DFT results

[r²SCAN] GeSi4C(11-20) slab [P3m1], 3.6 Å thick: EA = 4.47 eV
[LDA+U] CaPbHf2O6 [Pmm2]: volume = 13.4 Å³ per atom
[r²SCAN] HfZr2S6, nanosheet: ionization potential (IP) = 6.78 eV
[RPBE] Mn2RuGe [Ama2] (remark: doubtful): magnetization M = 0.50 Bohr magnetons per atom
[MACE-MPA-0 (machine-learned potential)] SiC [R-3m]: ΔE_f = 0.11 eV per atom; vs measured: SiC (phase not stated): formation enthalpy -65.3 kJ/mol (298 K)
[PBEsol+D3] rutile-type CaBr2(0 0 1) slab [P42/mnm], 8.8 Å thick: EA = 2.34 eV
[GGA-PBE] Nb2AsP(1 0 0) slab [Imm2], 10.2 Å thick: electronic DOS in a window of about ±0.2 eV centered on the Fermi energy = 0.608 states/eV per atom
[GGA-PBEsol] GaNbO4(1 0 0) slab [I-4m2], 7.6 Å thick: avg. NN distance r_NN = 1.886 Å, separation of the film's two opposite outermost atomic planes = 6.110 Å, shortest nearest-neighbor distance = 1.775 Å